{"formula": "W replacing Al at the Σ = 11 (113)[1-10] symmetrical tilt grain boundary in Cu3Au-type Al3Sc", "case": "solute coverage of 1.81 nm⁻²", "xc": "PBEsol + Landauer transport", "remark": "the same calculation in r2SCAN missed its lab check on pure metals' clean boundaries; may not be converged", "solute contribution to the specific grain boundary resistance [fΩ m²]": -0.14, "AR [fΩ m²]": 1.57, "average electron reflection coefficient [%]": 47.4, "ballistic Landauer conductance per unit area [×10¹⁵ S/m²]": 0.3023}
{"formula": "W at the Σ11 (332)[1-10] symmetric tilt grain boundary in fcc Cu", "case": "substituting for Cu, 3.34 solute atoms per nm²", "xc": "LAK + Landauer transport", "remark": "the same calculation in r2SCAN missed its lab check on pure metals' clean boundaries; may not be converged", "solute contribution to the specific grain boundary resistance [fΩ m²]": 0.392, "AR [fΩ m²]": 0.579, "average electron reflection coefficient [%]": 39.4, "ballistic Landauer conductance per unit area [×10¹⁵ S/m²]": 0.6799}
{"formula": "Ni-decorated Σ5 (210)[001] symmetric tilt GB in face-centred cubic Al", "case": "interstitial, 2.8 solute atoms/nm²", "xc": "PBEsol + Landauer transport", "remark": "the same calculation in r2SCAN missed its lab check on pure metals' clean boundaries; may not be converged", "solute contribution to the specific grain boundary resistance [fΩ m²]": 0.047, "AR [fΩ m²]": 0.433, "average electron reflection coefficient [%]": 39.2, "ballistic Landauer conductance per unit area [×10¹⁵ S/m²]": 0.9066}
{"formula": "tungsten incorporated on nickel sites at the Σ9 symmetric tilt GB (plane (221), rotation axis [1-10]) in CsCl-type NiAl", "case": "solute coverage of 4.06 nm⁻²", "xc": "PBEsol + Landauer transport", "remark": "the same calculation in r2SCAN missed its lab check on pure metals' clean boundaries; a lower structure may exist; may not be converged", "solute contribution to the specific grain boundary resistance [fΩ m²]": 0.24, "AR [fΩ m²]": 1.31, "average electron reflection coefficient [%]": 58.1, "ballistic Landauer conductance per unit area [×10¹⁵ S/m²]": 0.4453}
{"formula": "N at the Σ3 (112)[1-10] symmetric tilt grain boundary (coherent twin) in bcc W", "case": "interstitial, 8.13 solute atoms/nm²", "xc": "PBEsol + Landauer transport", "remark": "the same calculation in r2SCAN missed its lab check on pure metals' clean boundaries; may not be converged", "solute contribution to the specific grain boundary resistance [fΩ m²]": 0.407, "AR [fΩ m²]": 1.37, "average electron reflection coefficient [%]": 55.8, "ballistic Landauer conductance per unit area [×10¹⁵ S/m²]": 0.4068}
{"formula": "Sn at the Σ11 (332)[1-10] symmetric tilt grain boundary in bcc Mo", "case": "substituting for Mo, 4.3 solute atoms per nm²", "xc": "PBEsol + Landauer transport", "remark": "the same calculation in r2SCAN missed its lab check on pure metals' clean boundaries; may not be converged", "solute contribution to the specific grain boundary resistance [fΩ m²]": 0.048, "AR [fΩ m²]": 0.933, "average electron reflection coefficient [%]": 53.8, "ballistic Landauer conductance per unit area [×10¹⁵ S/m²]": 0.5763}
{"formula": "Ta substituting for Ru at the Σ3 (111)[1-10] symmetric tilt grain boundary in CsCl-type RuAl", "case": "solute coverage of 1.62 nm⁻²", "xc": "PBEsol + Landauer transport", "remark": "the same calculation in r2SCAN missed its lab check on pure metals' clean boundaries; may not be converged", "solute contribution to the specific grain boundary resistance [fΩ m²]": 0.15, "AR [fΩ m²]": 1.65, "average electron reflection coefficient [%]": 69.5, "ballistic Landauer conductance per unit area [×10¹⁵ S/m²]": 0.4218}
{"formula": "Co at the Σ3 (112)[1-10] symmetric tilt grain boundary in fcc Ir", "case": "substituting for Ir, 5.52 solute atoms per nm²", "xc": "r2SCAN + Landauer transport", "remark": "this method missed its lab check on pure metals' clean boundaries; the functionals differ widely on the added resistance; what a magnetic solute adds depends strongly on the functional; may not be converged", "solute contribution to the specific grain boundary resistance [fΩ m²]": 0.196, "AR [fΩ m²]": 0.771, "average electron reflection coefficient [%]": 60.6, "ballistic Landauer conductance per unit area [×10¹⁵ S/m²]": 0.7866}
{"formula": "S substituting for Cu at the Σ5 (310)[001] symmetric tilt grain boundary in θ-CuAl2", "case": "solute coverage of 2.2 nm⁻²", "xc": "PBEsol + Landauer transport", "remark": "the same calculation in r2SCAN missed its lab check on pure metals' clean boundaries; may include another fault beside the boundary; the solute changed the boundary's structure; may not be converged", "solute contribution to the specific grain boundary resistance [fΩ m²]": 0.327, "AR [fΩ m²]": 0.774, "average electron reflection coefficient [%]": 42.5, "ballistic Landauer conductance per unit area [×10¹⁵ S/m²]": 0.5494}
{"formula": "Ru substituted for Ti at the (131) twin boundary in TiSi2 (C54 structure)", "case": "solute coverage 1.37 nm⁻², axes a < b < c", "xc": "r2SCAN + Landauer transport", "remark": "this method missed its lab check on pure metals' clean boundaries; may not be converged", "solute contribution to the specific grain boundary resistance [fΩ m²]": 0, "AR [fΩ m²]": 1.94, "average electron reflection coefficient [%]": 54.7, "ballistic Landauer conductance per unit area [×10¹⁵ S/m²]": 0.2825}